First-principles data

crystal  symmetry  system  method  remark  surface energy σ [J/m²]
magnesium platinum aluminum germanide (Mg3PtAl3Ge2)  P-62m, hexagonal  (10-10) face, 5.8 Å film  DFT (PBEsol)  -  1.1
Sr2ScBiO6  R-3  (11-20) surface, 11.6 Å film  SCAN+rVV10  doubtful: it includes the strain energy of another functional's geometry  1.4
ordered Cs0.5Rb0.5BrF (110) surface  I4mm, tetragonal  11.8 Å film  SevenNet-l3i5+D3(BJ) (machine-learned potential)  -  0.2
ordered TiTa0.5Nb1.5 (010) surface  P-1, triclinic  16.0 Å film  SOGGA  doubtful: it includes the strain energy of another functional's geometry  2.5